| formula | symmetry | method | remark | formation energy [eV/atom] |
|---|---|---|---|---|
| FeIrTa5V | Pmm2 | HSE | - | -0.1 |
| AuCu3Al2 | I41/amd | PET-OMat-S (machine-learned potential) | - | -0.2 |
| Ba2Ir2O3S | Pm | HSE | doubtful: it includes the strain energy of another functional's geometry | -1.4 |
| BrCl2LiMg | P21/m | GGA-PBEsol | - | -1.8 |
| La2PTe | Pmmn | r2SCAN+D4 | doubtful: it includes the strain energy of another functional's geometry | -1.9 |
| In5Te4Tl3 | P3m1 | GGA-PBEsol | - | -0.2 |
| Tl2MnSiSe4 | I-42m | GGA-PBEsol | not the ground state | -0.4 |
| Ge4LaSr | I-4m2 | BEEF-vdW | doubtful: it includes the strain energy of another functional's geometry | -0.5 |
| AlAs2In5P4 | P1 | HSE | - | -0.4 |
| Cl4GaOTa | C2 | rVV10 | - | -1.7 |
| CuNiZn2Ge | P2/m | r2SCAN-L | doubtful: it includes the strain energy of another functional's geometry | -0.1 |
| Zn2PSb3 | Cmc21 | HSE | doubtful: it includes the strain energy of another functional's geometry | 0.0 |